Calculated properties

Cd_C in cubic diamond (C) (charge 0, spin 1, about C3v symmetry, nucleus: C with 3 C at 1.48 to 1.50 Å and 1 Cd at 1.92 Å, with the most spin, mean of 3 alike) was studied in r2SCAN on HSE06 geometries (remark: in a test radical the isotropic part was over 25% off the all-electron value), where its isotropic ¹³C hyperfine coupling a equals 37.9 MHz and its axial ¹³C hyperfine coupling b (A∥ = a + 2b) equals 24.6 MHz.
The Si_C–Mg_Si center in 4H-SiC (No. 186) (4H polytype, charge -1, spin 1/2, on the quasi-cubic site of C and the quasi-cubic site of Si, about C3v symmetry, nucleus: C with 4 Si at 1.87 to 1.90 Å, 3.26 Å from the atom with the most spin, mean of 3 alike) was studied in PBEsol on HSE06 geometries, where its isotropic ¹³C hyperfine coupling a equals 12.9 MHz, its axial ¹³C hyperfine coupling b (A∥ = a + 2b) equals 2.62 MHz and its net spin on the atom (in its Voronoi cell) equals 0.027 electrons.